Relaxed structures from a DFT study of these cases:
- the reaction Sn(Me2amd)2* + H(Me2amd)(g) → Sn(Me2amd)3* + H* (on O) (Me2amd = N,N'-dimethylacetamidinate) at a top Sn atom (originally bonded to 5 O) on bare rutile SnO2(110)
- a top Sn atom (originally bonded to 5 O) carrying 2 Me2amd (the surface has 2 H on its O atoms; Me2amd = N,N'-dimethylacetamidinate) on bare rutile SnO2(110)
- a top Sn atom (originally bonded to 5 O) carrying 3 Me2amd (the surface has 3 H on its O atoms; Me2amd = N,N'-dimethylacetamidinate) on bare rutile SnO2(110)

They can include metastable forms and reference structures, such as a clean host or a free molecule. Learned potentials proposed many of the starting structures, and made any amorphous part.

A slab (C12H30N6O96Sn48), relaxed in r2SCAN+rVV10 with the first 72 atoms held:
192
Lattice="11.7086 0 0 4.0184 10.9974 0 0 0 32.5" pbc="T T F"
O 7.163 0.916 6
O 9.784 2.749 6
O 12.405 4.582 6
O 3.318 6.415 6
O 5.939 8.248 6
O 8.56 10.081 6
Sn 5.852 0 7.164
Sn 8.473 1.833 7.164
Sn 11.095 3.666 7.164
Sn 13.716 5.498 7.164
Sn 4.628 7.331 7.164
Sn 7.25 9.164 7.164
O 9.682 0.104 7.285
O 4.644 1.728 7.286
O 12.303 1.937 7.285
O 7.265 3.561 7.286
O 3.216 3.77 7.285
O 9.886 5.394 7.286
O 5.837 5.603 7.285
O 12.507 7.226 7.286
O 8.458 7.436 7.285
O 3.42 9.059 7.286
O 11.079 9.269 7.285
O 6.041 10.892 7.286
Sn 11.706 0 7.57
Sn 2.619 1.833 7.57
Sn 5.24 3.666 7.57
Sn 7.861 5.498 7.57
Sn 10.482 7.331 7.57
Sn 13.104 9.164 7.57
O 7.163 0.916 8.616
O 9.784 2.749 8.616
O 12.405 4.582 8.616
O 3.318 6.415 8.616
O 5.939 8.248 8.616
O 8.56 10.08 8.616
O 11.706 0 9.556
O 2.619 1.833 9.556
O 5.24 3.666 9.556
O 7.861 5.499 9.556
O 10.482 7.332 9.556
O 13.103 9.165 9.556
Sn 7.163 0.916 10.634
Sn 9.784 2.749 10.634
Sn 12.405 4.582 10.634
Sn 3.317 6.415 10.634
Sn 5.939 8.248 10.634
Sn 8.56 10.081 10.634
O 9.226 0.756 10.745
O 5.099 1.077 10.744
O 11.847 2.589 10.745
O 7.72 2.91 10.744
O 2.76 4.421 10.745
O 10.341 4.743 10.744
O 5.381 6.254 10.745
O 12.962 6.576 10.744
O 8.002 8.087 10.745
O 3.875 8.409 10.744
O 10.623 9.92 10.745
O 6.496 10.242 10.744
Sn 1.308 0.916 10.898
Sn 3.929 2.749 10.898
Sn 6.551 4.582 10.898
Sn 9.172 6.415 10.898
Sn 11.793 8.248 10.898
Sn 14.414 10.081 10.898
O 11.706 0 12.166
O 2.619 1.833 12.166
O 5.24 3.666 12.166
O 7.861 5.498 12.166
O 10.482 7.331 12.166
O 13.104 9.164 12.166
O 7.137 0.892 12.726
O 9.809 2.738 12.715
O 12.403 4.588 12.743
O 3.315 6.404 12.707
O 5.958 8.271 12.726
O 8.562 10.074 12.753
Sn 8.468 1.827 13.953
Sn 11.101 3.656 14.025
Sn 2.02 5.499 14.012
Sn 4.632 7.335 13.96
O 9.635 0.15 14.137
O 7.317 3.508 14.092
O 9.935 5.329 14.145
O 5.804 5.66 14.126
O 3.444 9.007 14.132
Sn 7.271 9.175 14.064
O 6.076 10.84 14.144
Sn 9.848 10.978 14.06
O 4.681 1.676 14.154
Sn 2.629 1.82 14.245
O 12.274 1.99 14.159
Sn 5.258 3.668 14.22
O 3.187 3.816 14.169
Sn 7.865 5.492 14.248
O 12.543 7.173 14.161
Sn 10.481 7.321 14.243
O 8.424 7.481 14.156
Sn 13.101 9.161 14.245
O 11.045 9.314 14.177
Sn 15.722 10.993 14.21
O 7.178 0.93 15.315
O 9.756 2.738 15.314
O 3.306 6.47 15.299
O 5.908 8.243 15.31
O 12.411 4.607 15.381
O 8.558 10.089 15.453
H 12.852 4.162 16.138
O 5.372 3.641 16.219
O 15.687 10.989 16.212
O 2.616 1.805 16.276
O 7.863 5.484 16.27
O 10.469 7.292 16.261
O 13.085 9.183 16.303
Sn 7.137 0.935 17.288
Sn 9.841 2.665 17.302
Sn 3.228 6.346 17.299
Sn 5.881 8.253 17.286
O 2.766 4.446 17.389
O 5.13 1.087 17.547
Sn 3.946 2.855 17.54
O 7.901 8.142 17.526
O 6.424 10.211 17.516
O 9.152 0.732 17.618
Sn 1.228 0.953 17.627
O 11.758 2.572 17.604
O 5.308 6.312 17.583
Sn 11.769 8.185 17.627
O 3.876 8.358 17.621
O 10.625 9.989 17.637
Sn 8.499 10.125 17.582
Sn 14.446 10.084 17.608
O 7.808 2.843 17.653
Sn 6.563 4.599 17.711
O 10.206 4.645 17.708
Sn 9.113 6.446 17.698
H 11.171 4.746 17.767
O 13.147 6.772 17.963
O 2.681 1.823 18.843
O 5.248 3.635 18.853
O 7.795 5.579 18.918
O 10.445 7.371 18.871
O 4.008 10.95 18.862
O 13.069 9.297 19.009
H 13.49 8.544 19.449
N 8.297 10.111 19.807
H 2.571 5.251 19.851
H 12.021 4.14 19.964
H 7.206 8.326 20.034
H 8.951 8.061 20.07
H 4.284 5.534 20.219
C 8.156 8.747 20.361
H 11.35 10.758 20.478
C 9.212 10.854 20.483
H 10.608 3.322 20.616
H 5.097 9.517 20.626
N 4.933 1.12 20.733
H 6.897 1.895 20.672
C 3.313 5.271 20.653
H 10.572 9.201 20.686
Sn 2.878 1.875 20.84
C 11.651 3.579 20.823
H 10.433 0.043 20.905
N 12.479 2.419 21.014
C 10.506 10.252 20.956
H 5.662 3.014 21.189
C 5.984 1.981 21.267
N 3.36 3.968 21.273
C 12.116 1.215 21.388
H 3.005 6.044 21.364
N 1.458 0.388 21.517
H 8.123 8.804 21.453
H 10.025 1.615 21.619
C 5.311 9.957 21.609
C 10.718 0.777 21.661
H 11.669 4.244 21.695
H 6.216 9.509 22.009
H 10.635 10.38 22.035
H 6.218 1.73 22.307
H 4.488 9.698 22.283
H 10.649 0.313 22.646
C 3.502 3.763 22.57
N 3.368 2.485 22.897
H 4.464 5.585 23.137
C 3.774 4.853 23.556
H 2.846 5.376 23.803
H 3.203 0.9 24.2
C 3.509 1.946 24.221
H 4.192 4.452 24.477
H 4.544 1.982 24.586
H 2.874 2.455 24.956

A slab (C12H30N6O96Sn48), relaxed in r2SCAN+rVV10 with the first 72 atoms held:
192
Lattice="11.7086 0 0 4.0184 10.9974 0 0 0 32.5" pbc="T T F"
O 7.163 0.916 6
O 9.784 2.749 6
O 12.405 4.582 6
O 3.318 6.415 6
O 5.939 8.248 6
O 8.56 10.081 6
Sn 5.852 0 7.164
Sn 8.473 1.833 7.164
Sn 11.095 3.666 7.164
Sn 13.716 5.498 7.164
Sn 4.628 7.331 7.164
Sn 7.25 9.164 7.164
O 9.682 0.104 7.285
O 4.644 1.728 7.286
O 12.303 1.937 7.285
O 7.265 3.561 7.286
O 3.216 3.77 7.285
O 9.886 5.394 7.286
O 5.837 5.603 7.285
O 12.507 7.226 7.286
O 8.458 7.436 7.285
O 3.42 9.059 7.286
O 11.079 9.269 7.285
O 6.041 10.892 7.286
Sn 11.706 0 7.57
Sn 2.619 1.833 7.57
Sn 5.24 3.666 7.57
Sn 7.861 5.498 7.57
Sn 10.482 7.331 7.57
Sn 13.104 9.164 7.57
O 7.163 0.916 8.616
O 9.784 2.749 8.616
O 12.405 4.582 8.616
O 3.318 6.415 8.616
O 5.939 8.248 8.616
O 8.56 10.08 8.616
O 11.706 0 9.556
O 2.619 1.833 9.556
O 5.24 3.666 9.556
O 7.861 5.499 9.556
O 10.482 7.332 9.556
O 13.103 9.165 9.556
Sn 7.163 0.916 10.634
Sn 9.784 2.749 10.634
Sn 12.405 4.582 10.634
Sn 3.317 6.415 10.634
Sn 5.939 8.248 10.634
Sn 8.56 10.081 10.634
O 9.226 0.756 10.745
O 5.099 1.077 10.744
O 11.847 2.589 10.745
O 7.72 2.91 10.744
O 2.76 4.421 10.745
O 10.341 4.743 10.744
O 5.381 6.254 10.745
O 12.962 6.576 10.744
O 8.002 8.087 10.745
O 3.875 8.409 10.744
O 10.623 9.92 10.745
O 6.496 10.242 10.744
Sn 1.308 0.916 10.898
Sn 3.929 2.749 10.898
Sn 6.551 4.582 10.898
Sn 9.172 6.415 10.898
Sn 11.793 8.248 10.898
Sn 14.414 10.081 10.898
O 11.706 0 12.166
O 2.619 1.833 12.166
O 5.24 3.666 12.166
O 7.861 5.498 12.166
O 10.482 7.331 12.166
O 13.104 9.164 12.166
O 7.162 0.909 12.719
O 9.806 2.739 12.723
O 12.403 4.592 12.746
O 3.317 6.409 12.719
O 5.93 8.253 12.724
O 8.563 10.073 12.723
Sn 8.475 1.834 13.979
Sn 11.102 3.658 14.024
Sn 2.019 5.499 14.016
Sn 4.625 7.329 13.997
Sn 7.248 9.158 13.994
Sn 9.871 10.993 13.992
O 4.683 1.668 14.144
O 7.314 3.508 14.112
O 5.803 5.66 14.144
O 8.418 7.485 14.141
O 3.445 9.006 14.148
O 6.082 10.836 14.137
O 9.637 0.152 14.152
O 12.277 1.99 14.165
Sn 5.253 3.666 14.235
O 3.184 3.815 14.171
O 9.934 5.333 14.153
O 12.539 7.174 14.174
Sn 10.478 7.323 14.243
Sn 13.1 9.162 14.247
O 11.043 9.319 14.163
Sn 4.017 10.994 14.214
Sn 2.629 1.822 14.25
Sn 7.866 5.493 14.252
O 7.162 0.918 15.326
O 9.762 2.748 15.325
O 3.303 6.458 15.32
O 5.933 8.255 15.339
O 8.562 10.071 15.332
O 12.407 4.607 15.383
H 12.827 4.154 16.145
O 5.344 3.625 16.238
O 4.012 10.973 16.218
O 2.627 1.795 16.287
O 7.86 5.512 16.279
O 10.436 7.324 16.266
O 13.067 9.191 16.307
Sn 7.129 0.943 17.311
Sn 9.838 2.669 17.313
Sn 3.234 6.347 17.323
Sn 5.889 8.263 17.33
Sn 8.526 10.116 17.317
O 2.78 4.449 17.439
O 5.103 1.05 17.546
O 9.146 0.734 17.6
O 11.753 2.575 17.601
Sn 3.921 2.834 17.619
O 7.805 2.848 17.636
O 5.316 6.319 17.6
O 7.929 8.182 17.633
Sn 11.767 8.172 17.64
O 3.879 8.361 17.625
O 10.577 9.976 17.632
Sn 14.441 10.086 17.604
O 6.494 10.228 17.577
Sn 1.236 0.966 17.655
Sn 6.553 4.595 17.708
O 10.204 4.645 17.734
Sn 9.114 6.442 17.73
H 11.165 4.734 17.848
O 13.136 6.763 17.932
O 2.648 1.798 18.893
O 5.283 3.591 18.863
O 7.782 5.575 18.923
O 10.441 7.37 18.89
O 4.01 10.937 18.855
O 13.018 9.334 18.987
H 12.973 4.518 19.165
H 13.413 8.662 19.557
H 9.498 8.871 20.091
H 6.739 0.445 20.24
C 12.648 4.523 20.213
H 6.765 8.474 20.177
H 11.64 4.944 20.271
H 5.268 9.444 20.273
H 9.838 1.861 20.357
H 6.192 2.134 20.423
H 4.209 4.993 20.434
H 10.103 3.628 20.451
N 4.707 0.743 20.733
H 13.317 5.203 20.747
C 6.091 1.123 20.821
N 12.75 3.209 20.775
C 6.216 9.22 20.773
C 10.306 2.67 20.928
N 6.956 10.449 20.918
C 8.285 10.504 20.882
Sn 2.653 1.664 20.979
C 11.768 2.379 21.049
C 9.169 9.31 21.041
H 14.775 10.716 21.092
N 0.515 1.19 21.432
C 4.436 4.738 21.467
H 5.531 4.723 21.535
H 8.654 8.518 21.583
H 10.075 9.584 21.582
H 5.986 8.741 21.735
N 3.848 3.455 21.769
C 11.355 0.148 21.904
H 6.475 1.112 21.852
H 9.828 2.671 21.911
H 4.058 5.532 22.126
H 4.268 10.347 22.334
H 10.674 0.505 22.688
C 3.763 2.999 22.999
N 3.097 1.85 23.084
H 5.322 4.111 23.946
H 2.253 0.237 24.042
C 4.337 3.709 24.184
C 2.87 1.102 24.288
H 3.7 4.554 24.455
H 3.798 0.724 24.737
H 4.416 3.052 25.048
H 2.335 1.679 25.052

A slab (C12H30N6O96Sn48), relaxed in r2SCAN+rVV10 with the first 72 atoms held:
192
Lattice="11.7086 0 0 4.0184 10.9974 0 0 0 32.5" pbc="T T F"
O 7.163 0.916 6
O 9.784 2.749 6
O 12.405 4.582 6
O 3.318 6.415 6
O 5.939 8.248 6
O 8.56 10.081 6
Sn 5.852 0 7.164
Sn 8.473 1.833 7.164
Sn 11.095 3.666 7.164
Sn 13.716 5.498 7.164
Sn 4.628 7.331 7.164
Sn 7.25 9.164 7.164
O 9.682 0.104 7.285
O 4.644 1.728 7.286
O 12.303 1.937 7.285
O 7.265 3.561 7.286
O 3.216 3.77 7.285
O 9.886 5.394 7.286
O 5.837 5.603 7.285
O 12.507 7.226 7.286
O 8.458 7.436 7.285
O 3.42 9.059 7.286
O 11.079 9.269 7.285
O 6.041 10.892 7.286
Sn 11.706 0 7.57
Sn 2.619 1.833 7.57
Sn 5.24 3.666 7.57
Sn 7.861 5.498 7.57
Sn 10.482 7.331 7.57
Sn 13.104 9.164 7.57
O 7.163 0.916 8.616
O 9.784 2.749 8.616
O 12.405 4.582 8.616
O 3.318 6.415 8.616
O 5.939 8.248 8.616
O 8.56 10.08 8.616
O 11.706 0 9.556
O 2.619 1.833 9.556
O 5.24 3.666 9.556
O 7.861 5.499 9.556
O 10.482 7.332 9.556
O 13.103 9.165 9.556
Sn 7.163 0.916 10.634
Sn 9.784 2.749 10.634
Sn 12.405 4.582 10.634
Sn 3.317 6.415 10.634
Sn 5.939 8.248 10.634
Sn 8.56 10.081 10.634
O 9.226 0.756 10.745
O 5.099 1.077 10.744
O 11.847 2.589 10.745
O 7.72 2.91 10.744
O 2.76 4.421 10.745
O 10.341 4.743 10.744
O 5.381 6.254 10.745
O 12.962 6.576 10.744
O 8.002 8.087 10.745
O 3.875 8.409 10.744
O 10.623 9.92 10.745
O 6.496 10.242 10.744
Sn 1.308 0.916 10.898
Sn 3.929 2.749 10.898
Sn 6.551 4.582 10.898
Sn 9.172 6.415 10.898
Sn 11.793 8.248 10.898
Sn 14.414 10.081 10.898
O 11.706 0 12.166
O 2.619 1.833 12.166
O 5.24 3.666 12.166
O 7.861 5.498 12.166
O 10.482 7.331 12.166
O 13.104 9.164 12.166
O 7.143 0.899 12.731
O 9.804 2.741 12.718
O 3.318 6.392 12.712
O 5.965 8.261 12.726
O 12.396 4.591 12.751
O 8.571 10.065 12.754
Sn 8.472 1.831 13.971
Sn 11.095 3.653 14.035
Sn 2.019 5.492 14.029
Sn 4.63 7.334 13.961
O 9.641 0.153 14.146
O 4.679 1.669 14.138
O 7.312 3.516 14.111
O 5.803 5.656 14.143
O 3.446 9.004 14.116
Sn 7.276 9.173 14.064
O 6.082 10.837 14.135
Sn 9.854 10.977 14.062
Sn 2.627 1.818 14.245
O 12.274 1.985 14.158
Sn 5.25 3.659 14.202
O 3.184 3.812 14.161
O 9.919 5.333 14.16
Sn 7.86 5.495 14.248
O 12.553 7.176 14.154
Sn 10.493 7.318 14.232
O 8.429 7.476 14.178
Sn 13.106 9.164 14.247
O 11.051 9.311 14.178
Sn 4.018 10.99 14.207
O 7.177 0.931 15.32
O 9.741 2.767 15.327
O 3.31 6.471 15.311
O 5.917 8.236 15.307
O 12.385 4.616 15.374
O 8.571 10.073 15.456
O 5.331 3.617 16.194
H 12.694 4.208 16.213
O 10.527 7.281 16.248
O 4.018 10.935 16.202
O 2.643 1.784 16.271
O 7.833 5.501 16.306
O 13.098 9.196 16.309
Sn 7.156 0.945 17.294
Sn 9.86 2.792 17.337
Sn 3.246 6.358 17.316
Sn 5.904 8.259 17.282
O 2.796 4.461 17.406
O 11.792 2.565 17.485
O 6.46 10.201 17.517
O 9.179 0.801 17.618
Sn 1.233 0.952 17.603
O 5.138 1.073 17.565
Sn 3.929 2.836 17.555
Sn 6.506 4.562 17.62
O 5.347 6.309 17.594
Sn 9.226 6.392 17.633
O 7.93 8.082 17.551
Sn 11.801 8.194 17.648
O 3.903 8.364 17.627
O 10.651 9.991 17.632
Sn 8.53 10.094 17.589
Sn 14.451 10.118 17.606
O 7.747 2.861 17.663
O 10.018 4.612 18.015
O 13.203 6.831 18.032
O 2.672 1.812 18.848
O 5.242 3.652 18.848
O 10.424 7.422 18.864
O 4.03 10.959 18.858
O 7.694 5.622 19.007
O 13.086 9.34 19.022
H 13.52 8.58 19.438
H 8.231 4.977 19.489
H 11.829 3.921 19.73
H 2.44 5.181 19.842
N 8.299 10.101 19.815
H 8.945 8.052 20.078
H 7.199 8.329 20.063
H 4.146 5.542 20.175
C 8.156 8.742 20.379
C 9.21 10.849 20.489
H 11.352 10.781 20.493
C 3.194 5.242 20.63
H 5.073 9.493 20.647
N 4.92 1.11 20.745
H 6.868 1.914 20.669
C 11.637 3.545 20.739
H 10.59 9.211 20.66
Sn 2.854 1.851 20.845
H 10.568 3.321 20.805
H 14.457 10.968 20.904
N 12.455 2.392 21.002
C 10.511 10.255 20.955
H 5.62 3.007 21.225
C 5.963 1.978 21.28
N 3.319 3.95 21.263
H 2.868 6.009 21.339
C 12.094 1.19 21.375
N 1.441 0.368 21.528
H 9.99 1.558 21.548
H 11.855 4.349 21.451
H 8.133 8.806 21.471
C 10.698 0.736 21.636
C 5.297 9.937 21.626
H 6.209 9.493 22.016
H 10.634 10.359 22.037
H 6.216 1.714 22.313
H 4.485 9.677 22.313
H 10.619 0.31 22.638
C 3.446 3.76 22.564
N 3.338 2.481 22.901
H 4.276 5.655 23.111
C 3.672 4.862 23.549
H 2.715 5.297 23.85
H 3.191 0.91 24.222
C 3.487 1.96 24.23
H 4.166 4.487 24.444
H 4.523 2.009 24.593
H 2.849 2.471 24.96

A slab (C12H30N6O96Sn48), relaxed in r2SCAN+rVV10 with the first 72 atoms held:
192
Lattice="11.7086 0 0 4.0184 10.9974 0 0 0 32.5" pbc="T T F"
O 7.163 0.916 6
O 9.784 2.749 6
O 12.405 4.582 6
O 3.318 6.415 6
O 5.939 8.248 6
O 8.56 10.081 6
Sn 5.852 0 7.164
Sn 8.473 1.833 7.164
Sn 11.095 3.666 7.164
Sn 13.716 5.498 7.164
Sn 4.628 7.331 7.164
Sn 7.25 9.164 7.164
O 9.682 0.104 7.285
O 4.644 1.728 7.286
O 12.303 1.937 7.285
O 7.265 3.561 7.286
O 3.216 3.77 7.285
O 9.886 5.394 7.286
O 5.837 5.603 7.285
O 12.507 7.226 7.286
O 8.458 7.436 7.285
O 3.42 9.059 7.286
O 11.079 9.269 7.285
O 6.041 10.892 7.286
Sn 11.706 0 7.57
Sn 2.619 1.833 7.57
Sn 5.24 3.666 7.57
Sn 7.861 5.498 7.57
Sn 10.482 7.331 7.57
Sn 13.104 9.164 7.57
O 7.163 0.916 8.616
O 9.784 2.749 8.616
O 12.405 4.582 8.616
O 3.318 6.415 8.616
O 5.939 8.248 8.616
O 8.56 10.08 8.616
O 11.706 0 9.556
O 2.619 1.833 9.556
O 5.24 3.666 9.556
O 7.861 5.499 9.556
O 10.482 7.332 9.556
O 13.103 9.165 9.556
Sn 7.163 0.916 10.634
Sn 9.784 2.749 10.634
Sn 12.405 4.582 10.634
Sn 3.317 6.415 10.634
Sn 5.939 8.248 10.634
Sn 8.56 10.081 10.634
O 9.226 0.756 10.745
O 5.099 1.077 10.744
O 11.847 2.589 10.745
O 7.72 2.91 10.744
O 2.76 4.421 10.745
O 10.341 4.743 10.744
O 5.381 6.254 10.745
O 12.962 6.576 10.744
O 8.002 8.087 10.745
O 3.875 8.409 10.744
O 10.623 9.92 10.745
O 6.496 10.242 10.744
Sn 1.308 0.916 10.898
Sn 3.929 2.749 10.898
Sn 6.551 4.582 10.898
Sn 9.172 6.415 10.898
Sn 11.793 8.248 10.898
Sn 14.414 10.081 10.898
O 11.706 0 12.166
O 2.619 1.833 12.166
O 5.24 3.666 12.166
O 7.861 5.498 12.166
O 10.482 7.331 12.166
O 13.104 9.164 12.166
O 7.14 0.902 12.732
O 9.796 2.759 12.718
O 3.314 6.392 12.712
O 5.974 8.251 12.726
O 12.396 4.593 12.751
O 8.57 10.065 12.754
Sn 8.473 1.831 13.974
Sn 11.097 3.656 14.032
Sn 2.017 5.495 14.035
Sn 4.63 7.331 13.961
O 9.646 0.164 14.114
O 4.676 1.667 14.139
O 7.307 3.511 14.106
O 5.801 5.651 14.131
O 3.458 9.003 14.09
Sn 7.272 9.174 14.06
O 6.078 10.835 14.142
Sn 9.854 10.979 14.063
Sn 2.623 1.816 14.246
O 12.271 1.983 14.169
Sn 5.245 3.657 14.204
O 3.179 3.809 14.163
O 9.922 5.348 14.197
Sn 7.855 5.491 14.223
O 12.545 7.175 14.158
Sn 10.495 7.333 14.247
O 8.432 7.476 14.196
Sn 13.115 9.169 14.23
O 11.049 9.315 14.168
Sn 4.013 10.986 14.229
O 7.178 0.926 15.33
O 9.739 2.783 15.322
O 3.324 6.457 15.309
O 5.929 8.222 15.311
O 12.383 4.613 15.371
O 8.561 10.077 15.451
O 5.323 3.605 16.197
H 12.677 4.229 16.226
O 13.141 9.232 16.242
O 3.998 10.916 16.232
O 2.649 1.763 16.277
O 7.798 5.479 16.272
O 10.512 7.363 16.299
Sn 7.184 0.922 17.311
Sn 9.867 2.804 17.327
Sn 3.222 6.358 17.318
Sn 5.9 8.234 17.285
O 2.815 4.449 17.429
O 11.797 2.581 17.499
Sn 9.18 6.376 17.51
O 6.46 10.167 17.523
O 9.201 0.843 17.597
Sn 1.218 0.943 17.592
O 5.161 1.072 17.573
Sn 3.93 2.818 17.569
Sn 6.487 4.54 17.625
O 5.354 6.29 17.598
O 7.966 8.066 17.567
O 3.901 8.332 17.628
Sn 11.922 8.291 17.638
O 10.608 9.954 17.623
Sn 8.516 10.112 17.57
O 7.752 2.873 17.666
Sn 14.43 10.095 17.715
O 13.07 6.685 17.813
O 10.055 4.657 17.968
O 2.677 1.775 18.85
O 5.243 3.632 18.865
O 10.558 7.214 18.917
O 13.037 9.354 18.926
O 4.068 10.965 18.888
O 7.727 5.618 18.967
H 11.108 6.437 19.122
H 8.274 4.969 19.431
H 11.829 3.784 19.741
H 2.477 5.083 19.796
N 8.344 10.057 19.805
H 8.951 7.987 20.05
H 7.219 8.3 20.043
H 4.124 5.531 20.263
H 11.361 10.516 20.286
C 8.185 8.697 20.352
C 9.243 10.808 20.496
C 3.159 5.176 20.644
N 4.935 1.066 20.749
H 10.535 3.122 20.741
C 11.596 3.393 20.736
H 5.105 9.373 20.684
Sn 2.856 1.777 20.85
H 6.913 1.8 20.756
H 10.526 9.142 20.924
N 12.446 2.273 21.024
C 10.547 10.227 20.964
H 14.528 10.717 20.992
H 5.661 2.978 21.111
C 5.967 1.95 21.284
N 3.293 3.881 21.27
H 2.74 5.919 21.329
C 0.401 1.056 21.381
H 8.177 8.744 21.445
N 1.475 0.262 21.534
H 9.987 1.343 21.454
H 11.739 4.195 21.471
C 10.726 0.568 21.643
C 5.354 9.831 21.65
H 6.283 9.404 22.017
H 10.816 10.562 21.967
H 6.13 1.774 22.352
H 4.566 9.566 22.363
C 3.439 3.69 22.568
H 10.637 0.244 22.683
N 3.341 2.41 22.905
H 4.223 5.61 23.092
C 3.671 4.791 23.551
H 2.714 5.188 23.901
H 3.216 0.84 24.229
C 3.509 1.89 24.233
H 4.22 4.428 24.418
H 4.549 1.944 24.584
H 2.878 2.401 24.97

A slab (C12H30N6O96Sn48), relaxed in r2SCAN+rVV10 with the first 72 atoms held:
192
Lattice="11.7086 0 0 4.0184 10.9974 0 0 0 32.5" pbc="T T F"
O 7.163 0.916 6
O 9.784 2.749 6
O 12.405 4.582 6
O 3.318 6.415 6
O 5.939 8.248 6
O 8.56 10.081 6
Sn 5.852 0 7.164
Sn 8.473 1.833 7.164
Sn 11.095 3.666 7.164
Sn 13.716 5.498 7.164
Sn 4.628 7.331 7.164
Sn 7.25 9.164 7.164
O 9.682 0.104 7.285
O 4.644 1.728 7.286
O 12.303 1.937 7.285
O 7.265 3.561 7.286
O 3.216 3.77 7.285
O 9.886 5.394 7.286
O 5.837 5.603 7.285
O 12.507 7.226 7.286
O 8.458 7.436 7.285
O 3.42 9.059 7.286
O 11.079 9.269 7.285
O 6.041 10.892 7.286
Sn 11.706 0 7.57
Sn 2.619 1.833 7.57
Sn 5.24 3.666 7.57
Sn 7.861 5.498 7.57
Sn 10.482 7.331 7.57
Sn 13.104 9.164 7.57
O 7.163 0.916 8.616
O 9.784 2.749 8.616
O 12.405 4.582 8.616
O 3.318 6.415 8.616
O 5.939 8.248 8.616
O 8.56 10.08 8.616
O 11.706 0 9.556
O 2.619 1.833 9.556
O 5.24 3.666 9.556
O 7.861 5.499 9.556
O 10.482 7.332 9.556
O 13.103 9.165 9.556
Sn 7.163 0.916 10.634
Sn 9.784 2.749 10.634
Sn 12.405 4.582 10.634
Sn 3.317 6.415 10.634
Sn 5.939 8.248 10.634
Sn 8.56 10.081 10.634
O 9.226 0.756 10.745
O 5.099 1.077 10.744
O 11.847 2.589 10.745
O 7.72 2.91 10.744
O 2.76 4.421 10.745
O 10.341 4.743 10.744
O 5.381 6.254 10.745
O 12.962 6.576 10.744
O 8.002 8.087 10.745
O 3.875 8.409 10.744
O 10.623 9.92 10.745
O 6.496 10.242 10.744
Sn 1.308 0.916 10.898
Sn 3.929 2.749 10.898
Sn 6.551 4.582 10.898
Sn 9.172 6.415 10.898
Sn 11.793 8.248 10.898
Sn 14.414 10.081 10.898
O 11.706 0 12.166
O 2.619 1.833 12.166
O 5.24 3.666 12.166
O 7.861 5.498 12.166
O 10.482 7.331 12.166
O 13.104 9.164 12.166
O 7.143 0.9 12.725
O 9.814 2.788 12.728
O 12.405 4.58 12.707
O 3.282 6.39 12.729
O 5.965 8.25 12.729
O 8.561 10.082 12.757
Sn 8.489 1.844 13.938
Sn 4.616 7.319 13.946
O 9.654 0.167 14.122
O 7.292 3.506 14.143
Sn 11.137 3.7 14.074
Sn 13.674 5.465 14.057
O 3.458 8.999 14.119
Sn 7.268 9.176 14.06
Sn 9.852 10.985 14.059
O 4.681 1.675 14.185
Sn 2.609 1.836 14.237
O 12.261 1.97 14.159
Sn 5.242 3.659 14.243
O 3.202 3.811 14.169
O 9.909 5.357 14.152
Sn 7.858 5.499 14.208
O 5.795 5.647 14.151
O 12.542 7.197 14.176
Sn 10.485 7.327 14.24
O 8.423 7.493 14.168
Sn 13.11 9.178 14.213
O 11.039 9.321 14.181
O 6.083 10.837 14.16
Sn 4.02 10.987 14.241
O 7.192 0.948 15.3
O 9.748 2.754 15.322
O 3.346 6.4 15.322
O 5.908 8.225 15.314
O 12.416 4.587 15.383
O 8.558 10.084 15.463
O 7.843 5.473 16.221
O 13.142 9.246 16.228
O 2.591 1.826 16.26
O 5.241 3.67 16.319
O 10.468 7.333 16.286
O 4.032 10.918 16.269
H 12.562 5.824 16.921
H 12.199 3.316 17.036
Sn 7.172 0.945 17.263
Sn 9.754 2.849 17.302
Sn 3.317 6.339 17.296
Sn 5.934 8.218 17.28
O 12.981 6.569 17.418
O 11.777 2.55 17.483
O 7.958 8.07 17.539
Sn 11.827 8.3 17.529
O 10.662 10.008 17.502
O 9.195 0.869 17.646
O 5.157 1.085 17.583
Sn 3.851 2.756 17.629
O 7.694 2.875 17.629
Sn 6.576 4.61 17.621
O 5.369 6.288 17.626
Sn 9.157 6.34 17.624
O 3.897 8.299 17.649
O 6.495 10.136 17.617
Sn 8.586 10.057 17.576
Sn 1.302 0.867 17.676
Sn 14.425 10.088 17.704
O 10.249 4.671 17.751
O 2.985 4.549 17.976
O 10.456 7.455 18.825
O 13.094 9.105 18.84
O 11.692 0.008 18.911
O 2.625 1.781 18.87
O 7.764 5.582 18.88
O 5.352 3.563 19.003
H 4.845 4.19 19.533
H 12.92 3.814 19.76
N 8.781 9.948 19.765
H 5.698 0.814 20.018
H 2.472 5.841 20.077
H 3.962 0.904 20.276
H 12.021 10.502 20.256
C 4.844 0.274 20.422
H 9.969 3.265 20.395
H 13.896 7.575 20.36
C 7.917 9.131 20.446
H 6.314 10.57 20.381
H 8.601 4.37 20.454
H 5.781 8.893 20.518
C 12.517 3.904 20.774
C 13.731 6.573 20.761
H 6.636 6.674 20.807
Sn 10.44 7.43 20.831
N 8.314 7.94 20.806
C 6.544 9.61 20.835
C 11.733 5.163 20.891
N 12.311 6.357 20.88
H 11.93 3.014 20.983
C 9.529 4.096 20.957
N 10.406 5.244 20.977
C 11.966 10.441 21.341
H 1.666 3.93 21.449
H 5.029 0.125 21.492
C 7.404 7.034 21.495
H 7.471 0.347 21.738
H 2.535 6.49 21.729
N 11.234 9.247 21.693
H 13.002 10.401 21.697
H 7.964 6.164 21.831
H 6.453 9.691 21.923
H 9.31 3.732 21.97
H 6.941 7.513 22.361
C 10.984 8.883 22.944
N 10.343 7.728 23.025
H 9.663 6.043 23.993
H 11.072 10.736 23.987
C 11.412 9.707 24.112
C 10.042 7.034 24.247
H 12.503 9.739 24.16
H 9.272 7.54 24.842
H 10.924 6.891 24.882
H 11.028 9.313 25.049
